We ran r2SCAN+rVV10 on InTa4Te6Se2 in Imm2 and found that its In 5s orbital occupancy per atom is 1.1, its occupied In 5s band center relative to the valence band maximum is -6.74 eV, its In 5p orbital occupancy per atom is 1.8, its Ta 5d orbital occupancy per atom is 4.0, its occupied Ta 5d band center relative to the valence band maximum is -2.44 eV and its Te 5s orbital occupancy per atom is 1.7.

When Ca3BrCl5 in Cmmm, no. 65 is calculated with r2SCAN+rVV10, the Br 4p orbital occupancy per atom is 5.8, the occupied Br 4p band center relative to the valence band maximum is -0.85 eV, the Cl 3p orbital occupancy per atom is 5.8 and the occupied Cl 3p band center relative to the valence band maximum is -1.59 eV.

We ran r2SCAN meta-GGA on the Ga-Al compound Ga3Al in Imm2, no. 44 and found that its Ga 4s orbital occupancy per atom is 1.2, its occupied Ga 4s band center relative to the Fermi level is -5.26 eV, its Ga 4p orbital occupancy per atom is 1.9, its occupied Ga 4p band center relative to the Fermi level is -4.46 eV, its Al 3p orbital occupancy per atom is 1.8 and its occupied Al 3p band center relative to the Fermi level is -4.86 eV.

We ran r2SCAN meta-GGA on KBaAmWO6 in F-43m, no. 216 and found that its Am 5f orbital occupancy per atom is 6.2, its occupied Am 5f band center relative to the valence band maximum is -0.86 eV, its W 5d orbital occupancy per atom is 3.0, its occupied W 5d band center relative to the valence band maximum is -6.06 eV, its O 2p orbital occupancy per atom is 4.9 and its occupied O 2p band center relative to the valence band maximum is -4.09 eV.

We ran r2SCAN+rVV10 on cobalt niobium telluride (CoNbTe2) in P21/c, no. 14 and found that its Co 3d orbital occupancy per atom is 7.9, its occupied Co 3d band center relative to the Fermi level is -2.25 eV, its Nb 4d orbital occupancy per atom is 4.4, its occupied Nb 4d band center relative to the Fermi level is -2.77 eV, its Te 5s orbital occupancy per atom is 1.8 and its occupied Te 5s band center relative to the Fermi level is -11.85 eV.

We ran r2SCAN meta-GGA on the Y-Cu-Au compound Y5CuAu4 in P4/mmm, no. 123 and found that its Y 4d orbital occupancy per atom is 2.2, its occupied Y 4d band center relative to the Fermi level is -2.45 eV, its Cu 3d orbital occupancy per atom is 9.7, its occupied Cu 3d band center relative to the Fermi level is -3.00 eV, its Au 5d orbital occupancy per atom is 9.6 and its occupied Au 5d band center relative to the Fermi level is -5.07 eV.

We ran r2SCAN+rVV10 on thallium beryllium chloride (Tl2BeCl4) in P21/m, no. 11 and found that its Tl 6s orbital occupancy per atom is 1.9, its occupied Tl 6s band center relative to the valence band maximum is -2.86 eV, its Tl 6p orbital occupancy per atom is 0.7, its Cl 3p orbital occupancy per atom is 5.4 and its occupied Cl 3p band center relative to the valence band maximum is -2.02 eV.

We ran r2SCAN+U on Ni4GeVO8 in I-4m2, no. 119 and found that its Ni 3d orbital occupancy per atom is 8.2, its occupied Ni 3d band center relative to the valence band maximum is -3.92 eV, its Ge 4s orbital occupancy per atom is 0.6, its occupied Ge 4s band center relative to the valence band maximum is -9.35 eV, its Ge 4p orbital occupancy per atom is 1.0 and its occupied Ge 4p band center relative to the valence band maximum is -6.32 eV.

When Ag3GeI2F6 in C2/m is calculated with r2SCAN meta-GGA, the Ag 4d orbital occupancy per atom is 9.8, the occupied Ag 4d band center relative to the Fermi level is -2.46 eV, the Ge 4s orbital occupancy per atom is 0.5, the occupied Ge 4s band center relative to the Fermi level is -8.59 eV, the Ge 4p orbital occupancy per atom is 0.7 and the occupied Ge 4p band center relative to the Fermi level is -5.83 eV.

We ran r2SCAN meta-GGA on Mg2AuIn8 in P4/mmm and found that its Au 5d orbital occupancy per atom is 9.6, its occupied Au 5d band center relative to the Fermi level is -5.32 eV, its In 5s orbital occupancy per atom is 1.3, its occupied In 5s band center relative to the Fermi level is -5.13 eV, its In 5p orbital occupancy per atom is 2.1 and its occupied In 5p band center relative to the Fermi level is -3.53 eV.

We ran r2SCAN meta-GGA on lithium zinc tin selenide (Li2ZnSnSe4) in Pc, no. 7 and found that its Zn 3d orbital occupancy per atom is 10, its occupied Zn 3d band center relative to the valence band maximum is -6.00 eV, its Sn 5s orbital occupancy per atom is 1.2, its occupied Sn 5s band center relative to the valence band maximum is -7.65 eV, its Sn 5p orbital occupancy per atom is 2.0 and its Se 4p orbital occupancy per atom is 4.9.

When lanthanum zinc germanide (La6ZnGe2) in Immm, no. 71 is calculated with r2SCAN meta-GGA, the La 5d orbital occupancy per atom is 2.2, the occupied La 5d band center relative to the Fermi level is -1.27 eV, the La 4f orbital occupancy per atom is 0.1, the occupied La 4f band center relative to the Fermi level is -1.01 eV, the Zn 3d orbital occupancy per atom is 9.9 and the occupied Zn 3d band center relative to the Fermi level is -6.95 eV.

We ran r2SCAN meta-GGA on the Pr-Pt-Sn compound PrPtSn in P-62m, no. 189 and found that its Pr 5d orbital occupancy per atom is 2.2, its occupied Pr 5d band center relative to the Fermi level is -2.85 eV, its Pt 5d orbital occupancy per atom is 9.0, its occupied Pt 5d band center relative to the Fermi level is -3.64 eV, its Sn 5s orbital occupancy per atom is 1.4 and its occupied Sn 5s band center relative to the Fermi level is -7.92 eV.

We ran r2SCAN+rVV10 on potassium gold iodide (K4AuI3) in Cmmm, no. 65 and found that its K 3p orbital occupancy per atom is 6.0, its occupied K 3p band center relative to the valence band maximum is -12.59 eV, its Au 5d orbital occupancy per atom is 10, its occupied Au 5d band center relative to the valence band maximum is -0.96 eV, its I 5p orbital occupancy per atom is 5.7 and its occupied I 5p band center relative to the valence band maximum is -0.98 eV.

When nickel manganese americium oxide (NiMn3Am4O12) in P-1, no. 2 is calculated with r2SCAN+U, the Ni 3d orbital occupancy per atom is 8.2, the occupied Ni 3d band center relative to the Fermi level is -4.34 eV, the Mn 3d orbital occupancy per atom is 4.9, the occupied Mn 3d band center relative to the Fermi level is -4.83 eV, the Am 6d orbital occupancy per atom is 1.1 and the occupied Am 6d band center relative to the Fermi level is -4.87 eV.

When copper chromium vanadium sulfide (CuCrVS4) in Imma, no. 74 is calculated with r2SCAN meta-GGA, the Cu 3d orbital occupancy per atom is 9.6, the occupied Cu 3d band center relative to the Fermi level is -2.35 eV, the Cr 3d orbital occupancy per atom is 4.7, the occupied Cr 3d band center relative to the Fermi level is -2.29 eV, the V 3d orbital occupancy per atom is 3.6 and the occupied V 3d band center relative to the Fermi level is -2.21 eV.

We ran r2SCAN meta-GGA on KBiTe2O8 in C2/c and found that its K 3p orbital occupancy per atom is 6.0, its occupied K 3p band center relative to the valence band maximum is -11.35 eV, its Bi 6s orbital occupancy per atom is 1.8, its occupied Bi 6s band center relative to the valence band maximum is -7.51 eV, its Bi 6p orbital occupancy per atom is 1.2 and its occupied Bi 6p band center relative to the valence band maximum is -4.02 eV.

When thallium indium fluoride (TlInF3) in I4/mmm, no. 139 is calculated with r2SCAN meta-GGA, the Tl 6s orbital occupancy per atom is 1.8, the occupied Tl 6s band center relative to the valence band maximum is -3.21 eV, the Tl 6p orbital occupancy per atom is 0.5, the occupied Tl 6p band center relative to the valence band maximum is -3.91 eV, the In 5s orbital occupancy per atom is 0.8 and the occupied In 5s band center relative to the valence band maximum is -3.92 eV.

We ran r2SCAN meta-GGA on potassium gallium hydride (KGaH2) in Pnma, no. 62 and found that its K 3p orbital occupancy per atom is 6.0, its occupied K 3p band center relative to the valence band maximum is -14.98 eV, its Ga 4s orbital occupancy per atom is 1.0, its occupied Ga 4s band center relative to the valence band maximum is -7.17 eV, its Ga 4p orbital occupancy per atom is 2.4 and its occupied Ga 4p band center relative to the valence band maximum is -2.89 eV.

We ran r2SCAN+rVV10 on C6H6BrN5 in P21, no. 4 and found that its C 2p orbital occupancy per atom is 2.6, its occupied C 2p band center relative to the valence band maximum is -5.33 eV, its H 1s orbital occupancy per atom is 0.6, its occupied H 1s band center relative to the valence band maximum is -6.61 eV, its N 2p orbital occupancy per atom is 3.2 and its occupied N 2p band center relative to the valence band maximum is -4.98 eV.

We ran r2SCAN meta-GGA on the Mg-In-Al compound Mg9InAl2 in P4/mmm, no. 123 and found that its In 5s orbital occupancy per atom is 1.7, its occupied In 5s band center relative to the Fermi level is -5.62 eV, its In 5p orbital occupancy per atom is 3.5, its occupied In 5p band center relative to the Fermi level is -2.52 eV, its Al 3p orbital occupancy per atom is 3.5 and its occupied Al 3p band center relative to the Fermi level is -2.43 eV.

When Sr2Pd3GaAl4 in P-4m2 is calculated with r2SCAN meta-GGA, the Pd 4d orbital occupancy per atom is 9.4, the occupied Pd 4d band center relative to the Fermi level is -3.57 eV, the Ga 4s orbital occupancy per atom is 1.1, the occupied Ga 4s band center relative to the Fermi level is -6.73 eV, the Ga 4p orbital occupancy per atom is 2.5 and the occupied Ga 4p band center relative to the Fermi level is -3.02 eV.

We ran r2SCAN meta-GGA on the Sc-Ni-Rh-Sn compound Sc3NiRh2Sn3 in P-62m, no. 189 and found that its Sn 5s orbital occupancy per atom is 1.4, its occupied Sn 5s band center relative to the Fermi level is -8.00 eV, its Sn 5p orbital occupancy per atom is 3.0 and its occupied Sn 5p band center relative to the Fermi level is -3.20 eV.

We ran r2SCAN meta-GGA on neodymium zinc germanide (Nd2Zn15Ge2) in R-3m, no. 166 and found that its Ge 4p orbital occupancy per atom is 3.4 and its occupied Ge 4p band center relative to the Fermi level is -4.02 eV.